Calculated properties

compound  space group  case  method  remark  result
bare Cu(111)  -  reaction Hf(NMe2)4 → C8H23HfN4* + H* (by C-H scission; Hf(NMe2)4 = tetrakis(dimethylamido)hafnium) at a full inhibitor layer of butylphosphonic acid (bound by BuPO3H2 → PC4H10O3* + ½ H2; 5.4 per nm²), less one molecule per cell,, 1.48 nm² cell, gas at 10 Pa  transition-state theory on r²SCAN+rVV10  not checked against measurements; a surface atom is drawn up, over an unknown barrier; from a constrained structure, not a true saddle; the final products' energy is unknown; the inhibitors move aside, over an unknown barrier; the reference layer relaxed to a lower form; with estimated vibrations  log10 of the site-normalised net rate (s⁻¹) at 150 °C, parallel reactions not considered -38.5; log10 of the site-normalised net rate (s⁻¹) at 250 °C, parallel reactions not considered -32.2; log10 of the site-normalised net rate (s⁻¹) at 350 °C, parallel reactions not considered -27.9
gaseous FeI  -  -  PBE0-D3(BJ)  a ground state's spin is unsure  energy of the sextet relative to the quartet -8.4 kJ/mol
hcp Co  P63/mmc  Mn on Co's site next to a vacancy of Co, in the lowest form on its migration path  RPBE  a rival form or path lies close; this method missed its lab check  lowest principal value of the force dipole tensor (positive when it dilates the crystal) -3.3 eV; second-largest principal component of the elastic dipole tensor (positive if the defect expands the lattice) -3.0 eV; largest principal value of the elastic dipole tensor (positive for lattice expansion) -1.4 eV
the gas-phase dissociative electron attachment e⁻ + WO(NH2)2 → W(NH2)2⁻ + O  -  -  ωB97M-V//ωB97X-D3(BJ)  not checked against measurements  thermochemical onset at 0 K 7.17 eV
ferroelectric LiTaO3  R3c  P on O's site  G₀W₀@r²SCAN + r²SCAN relaxation energies  the host's gap is unsure; not converged with the cell's size; not checked against measurements  (5+/3+) charge transition level above the VBM 3.24 eV
bilayer of α-In2Se3-type Ga2Se3 (fourfold side down) on α-In2Se3-type Ga2Se3 (fourfold side up) in AcBbA BaAcB stacking  -  stacking sequence read from the bottom up, capital letters denote anions  r²SCAN+rVV10  not checked against measurements  interlayer distance between facing atomic planes 3.315 Å; rigid-layer compressional mode frequency 22.9 cm^-1
gas-phase dissociative ionization e⁻ + SnH3Me → SnH3 + CH3⁺ + 2 e⁻  -  -  B2GP-PLYP-D3(BJ)//ωB97X-D3(BJ)  not checked against measurements  thermochemical onset at 0 K 12.66 eV
amorphous In-Zn-O with In:Zn = 1:1  -  O atom (bonded to 3 In and 1 Zn; 3.25 Å from the defect) at an O vacancy holding one H (charge +1; as H on metal; the missing O was bonded to 1 In and 3 Zn; nearest metals Zn at 1.7 Å, In at 2.2 Å, Zn at 2.4 Å, Zn at 2.5 Å and In at 3.3 Å)  HSE06 on r²SCAN geometries  such values missed their lab check; a learned potential made the glass  ¹⁷O C_Q -2.07 MHz
Al  Fm-3m  In migration by the vacancy mechanism, path: the lowest for long-range travel, on Al's site, paired with a vacancy of Al  r²SCAN  the same calculation in PBEsol missed its lab check  lowest eigenvalue of the saddle-point elastic dipole tensor relative to the orientation-averaged ground state (positive for lattice expansion) -0.5 eV; middle eigenvalue of ΔP = P_saddle − ⟨P_ground state⟩, with ⟨ ⟩ the average over orientations (positive for lattice expansion) 1.9 eV; largest principal value of the saddle-point elastic dipole tensor relative to the orientationally averaged ground-state dipole tensor (positive for lattice expansion) 5.9 eV
clean (100)-oriented TiN surface  -  reaction [C2H3O2]* + HfCl4 → Cl* + [C2H3O2]HfCl3* at a full inhibitor layer of acetic acid (bound by AcOH → C2H3O2* + ½ H2; 5.6 per nm²), 10 Pa gas pressure, 1.78 nm² cell  transition-state theory on optB88-vdW//r²SCAN+rVV10  not checked against measurements; from a constrained structure, not a true saddle; with estimated vibrations  Arrhenius activation energy of the reaction from the adsorbed state at 250 °C 1.36 eV; base-10 logarithm of the unimolecular rate constant from the adsorbed state in s⁻¹ at 250 °C -1.5; log10 of the probability of reaction per gas-surface collision at 250 °C -14.4
orthorhombic ZrO2  Pca21, no. 29  Ar_i  r²SCAN  the spin is unsure; a lower state may be missing; the guest may have taken a host atom's site  N_unpaired (q = +3) 1; N_unpaired (q = +2) 0.0; local magnetic moment on the Ar atom in charge state +3, within its PAW sphere 0.00 μB
Mg-substituted wurtzite ZnO (50% cation-site substitution)  -  (0001)-oriented film at -2% epitaxial strain, biaxial, one Zn24Mg24O48 special quasirandom structure, uniform switching through the hexagonal layered (h-BN-type) phase  PBEsol  -  c-axis spontaneous polarization, half the polarization change on switching 89.5 μC cm⁻²